First-principles data

According to PET-MAD-S 1.6 (machine-learned potential), the Ca-Cu compound CaCu2 [I4/mmm, tetragonal] has a formation energy of 0.03 eV/atom.